Calculated properties

tetragonal YCuZnSi₂ [I4̄m2] / r2SCAN meta-GGA / states at the Fermi level per eV per atom of its element (Y 4d): 0.51 / states at the Fermi level per eV per atom of its element (Cu 3d): 0.081 / states at the Fermi level per eV per atom of its element (Zn 3d): 0.014 / states at the Fermi level per eV per atom of its element (Si 3p): 0.20
tetragonal Mn₃Pd₁₂Al [P4/mmm] / r2SCAN meta-GGA / states at the Fermi level per eV per atom of its element (Mn 3d): 0.23 / states at the Fermi level per eV per atom of its element (Pd 4d): 0.88 / states at the Fermi level per eV per atom of its element (Al 3p): 0.21
Sc9S2 [Cmc21] / r2SCAN meta-GGA / states at the Fermi level per eV per atom of its element (Sc 3d): 0.66 / states at the Fermi level per eV per atom of its element (S 3p): 0.034
tetragonal Fe₂Pt₉Zn [P4/mmm] / r2SCAN meta-GGA / states at the Fermi level per eV per atom of its element (Fe 3d): 0.40 / states at the Fermi level per eV per atom of its element (Pt 5d): 0.82 / states at the Fermi level per eV per atom of its element (Zn 3d): 0.010